NbRb3S2Te2 (No. 42) / HISS / calculated band gap 2.5 eV
Bi3In4LaO12 (No. 6) / r²SCAN / BiInO3–LaInO3 mixing energy (Pnma endmembers as reference) 2.297 meV per atom
vacancy-ordered double perovskite Cl6HfRb2 (No. 225), neutral H in an interstitial position (H_i), 36-atom cell / WC / calculated widest DOS gap near the Fermi level EF 3.585 eV / calculated electronic gap between occupied and empty levels 0.136 eV
ZrPtIn5 (P4/mmm), Ag substituting for In (11-fold site), 1 in 20 / PBEsol / substitution energy -0.3 eV